Simulation summary

When the reaction O-H* + ZrCp(NMe2)3 → O-Zr(C5H5)(NMe2)2* + HNMe2 (ZrCp(NMe2)3 = (cyclopentadienyl)tris(dimethylamido)zirconium) at a full inhibitor layer of butanethiol (bound by BuSH + OH* → C4H9S* + H2O; 3.3 per nm²) on OH-terminated amorphous HfO2 (6.7 OH nm⁻²) (1.19 nm² cell, gas at 10 Pa) is calculated with transition-state theory on r²SCAN+rVV10 (remark: not checked against measurements; a surface atom is drawn up, over an unknown barrier; from a constrained structure, not a true saddle; one patch of a glass that a learned potential made; with estimated vibrations), the log10 of the prefactor of the reaction from the adsorbed state in s⁻¹ (250 °C) is 9.7 and the log10 of the rate constant of the reaction from the adsorbed state in s⁻¹ (250 °C) is -6.0. We ran r²SCAN+rVV10 on MoCl5 adsorbed on bare (10-10) face of ruthenium (0.92 nm² cell) (remark: r2SCAN+rVV10's magnetism here may be an artefact) and found that its shortest distance from the molecule's Mo to the surface's Ru is 2.68 Å, its shortest distance from the molecule's Cl to the surface's Ru is 2.34 Å, its elongation of the molecule's most stretched Mo-Cl bond on adsorption is 14 % and its net Bader charge of the adsorbed molecule is -1.06 e. When the reaction Cl* + Si3H8 → H* + SiH(SiH3)2Cl on Si0.5Ge0.5(100)-(2×1), with one Cl on each dimer atom (1.22 nm² cell, gas at 10 Pa) is calculated with transition-state theory on ωB97M-V//r²SCAN+rVV10 (remark: r2SCAN+rVV10 missed its lab check on sticking probabilities; one random arrangement of the alloy), the Arrhenius activation energy of the reaction from the adsorbed state (250 °C) is 1.34 eV, the log10 of the rate constant of the reaction from the adsorbed state in s⁻¹ (250 °C) is -2.1, the log10 of the reverse rate constant in s⁻¹ (250 °C) is -4.4 and the log10 of the reaction probability per collision (250 °C) is -15.6. When the reaction Hf(NMe2)4 → Hf(NMe2)3* + NMe2* (Hf(NMe2)4 = tetrakis(dimethylamido)hafnium) at a full inhibitor layer of (dimethylamino)dimethyl(3,3,3-trifluoropropyl)silane (bound by SiMe2(C2H4CF3)(NMe2) → SiC6H13NF3* + CH3*; 1.3 per nm²) on bare (110) face of tungsten (1.48 nm² cell, gas at 10 Pa) is calculated with transition-state theory on rev-vdW-DF2//r²SCAN+rVV10 (remark: not checked against measurements; an unconfirmed saddle; the inhibitors move aside, over an unknown barrier; with estimated vibrations), the log10 of the rate constant of the reaction from the adsorbed state in s⁻¹ (250 °C) is -0.5. We ran HSE06-D3(BJ)//r²SCAN+rVV10 on the reaction O-H* + Y(MeCp)3 → O-Y(MeCp)2* + MeCpH (Y(MeCp)3 = tris(methylcyclopentadienyl)yttrium) at a full inhibitor layer of (dimethylamino)trimethylsilane (bound by SiMe3(NMe2) + H* → SiC3H9* + C2H7N; 2.8 per nm²) on OH-terminated amorphous SiO2 (4.1 OH nm⁻²) (1.45 nm² cell) (remark: not checked against measurements; a spectator ligand has slipped on or left its metal; one patch of a glass that a learned potential made; the slab has a lower form) and found that its transition-state energy (relative to the separated reactants) is 2.63 eV, its activation barrier (from the adsorbed state) is 3.44 eV and its shift of the transition-state energy by the inhibitor (inhibited less uninhibited surface, each at its best site) is 3.50 eV. We ran rev-vdW-DF2//r²SCAN+rVV10 on the reaction [C6H6N]* + Mo(cht)(CO)3 → [C6H6N]Mo(cht)(CO)2* + CO (Mo(cht)(CO)3 = tricarbonyl(cycloheptatriene)molybdenum) at a full inhibitor layer of aniline (bound by aniline → C6H6N* + ½ H2; 4.5 per nm²) on bare TiN(100) (1.78 nm² cell) (remark: not checked against measurements; from a constrained structure, not a true saddle) and found that its transition-state energy (relative to the separated reactants) is 5.00 eV and its activation barrier (from the adsorbed state) is 5.44 eV. When the reaction Ru(chd)(CO)3 → Ru(chd)(CO)2* + CO* (Ru(chd)(CO)3 = tricarbonyl(1,3-cyclohexadiene)ruthenium) on bare (111) face of platinum (1.07 nm² cell) is calculated with r²SCAN+rVV10 (remark: this method missed its lab check on barriers; a higher saddle may lie on the way; an unconfirmed saddle; its electronic state is in doubt; the adsorbed molecule has a nearly broken bond), the activation barrier (from the adsorbed state) is 0.07 eV. We ran rev-vdW-DF2//r²SCAN+rVV10 on bis(ethylcyclopentadienyl)ruthenium adsorbed on a full inhibitor layer of 1-hexene (bound by BuCHCH2 → C6H11* + ½ H2; 2.7 per nm²), less one molecule per cell, on bare (111) face of copper (1.48 nm² cell) (remark: not checked against measurements; the inhibitors move aside, over an unknown barrier) and found that its molecular adsorption energy (negative if bound) is -1.04 eV. When the reaction B2H6 → B2H5* + H* (with further changes of bonds) on 2×1-reconstructed Ge(100) with both atoms of each dimer terminated by one H apiece (1.28 nm² cell, gas at 10 Pa) is calculated with transition-state theory on optB88-vdW//r²SCAN+rVV10 (remark: r2SCAN+rVV10 missed its lab check on sticking probabilities; a lower path may exist; with estimated vibrations), the log10 of the rate constant of the reaction from the adsorbed state in s⁻¹ (250 °C) is -13.9. When the reaction O-H* + HfCl4 → O-HfCl3* + HCl at a full inhibitor layer of (dimethylamino)trimethylsilane (bound by SiMe3(NMe2) + H* → SiC3H9* + C2H7N; 3.4 per nm²), less one molecule per cell, on dimerized Si(100)-(2×1) slab bearing one OH per dimer along one side of the row and one H per dimer along the other (1.18 nm² cell, gas at 10 Pa) is calculated with transition-state theory on optB88-vdW//r²SCAN+rVV10 (remark: not checked against measurements; from a constrained structure, not a true saddle; with estimated vibrations), the log10 of the net rate per site in s⁻¹, ignoring competing reactions (150 °C) is 0.1, the log10 of the net rate per site in s⁻¹, ignoring competing reactions (250 °C) is -0.1 and the log10 of the net rate per site in s⁻¹, ignoring competing reactions (350 °C) is -0.3. When the reaction C8H17S* + H2 → OctSH + H* at a full inhibitor layer of 1-octanethiol (bound by OctSH → C8H17S* + ½ H2; 5.9 per nm²) on bare (110) face of molybdenum (1.54 nm² cell) is calculated with r²SCAN+rVV10, the Bader charge of the reacting S atom at the transition state is -0.47 e. We ran r²SCAN+rVV10 on the reaction N-H* + Ru(EtCp)2 → N-Ru(EtCp)* + EtCpH (Ru(EtCp)2 = bis(ethylcyclopentadienyl)ruthenium) at a full inhibitor layer of (dimethylamino)trimethylsilane (bound by SiMe3(NMe2) + H* → SiC3H9* + C2H7N; 2.5 per nm²), less one molecule per cell, on amorphous Si2N2O with 1.7 NH2, 3.4 OH and 3.4 NH per nm² (1.18 nm² cell) (remark: one patch of a glass that a learned potential made; the slab has a lower form) and found that its reacting H-C distance at the transition state is 1.29 Å, its reacting Ru-N distance at the transition state is 2.12 Å, its reacting N-H distance at the transition state is 1.41 Å, its reacting Ru-C distance at the transition state (shortest of 5) is 2.14 Å and its reacting Ru-C distance at the transition state (longest of 5) is 3.15 Å. When the reaction MoCl5 → MoCl4* + Cl* at a full inhibitor layer of aniline (bound by aniline → C6H6N* + H*; 3.6 per nm²) on unpassivated (111)-oriented CoSi2 with a terminal Si-Co-Si trilayer (1.10 nm² cell, gas at 10 Pa) is calculated with transition-state theory on optB88-vdW//r²SCAN+rVV10 (remark: not checked against measurements; an unconfirmed saddle; with estimated vibrations), the log10 of the reverse rate constant in s⁻¹ (400 °C) is 4.5. We ran transition-state theory on HSE06-D3(BJ)//r²SCAN+rVV10 on the reaction Ru(EtCp)2 → C14H17Ru* + H* (by C-H scission, and then H2O leaves to the gas; Ru(EtCp)2 = bis(ethylcyclopentadienyl)ruthenium) at a full inhibitor layer of (dimethylamino)trimethylsilane (bound by SiMe3(NMe2) + H* → SiC3H9* + C2H7N; 2.7 per nm²) on amorphous MoO3 with 4.1 OH per nm² (a model of molybdenum's native oxide) (1.46 nm² cell, gas at 10 Pa) (remark: not checked against measurements; from a constrained structure, not a true saddle; one patch of a glass that a learned potential made; with estimated vibrations) and found that its log10 of the net rate per site in s⁻¹, ignoring competing reactions (150 °C) is -12.3, its log10 of the net rate per site in s⁻¹, ignoring competing reactions (250 °C) is -10.1 and its log10 of the net rate per site in s⁻¹, ignoring competing reactions (350 °C) is -8.6.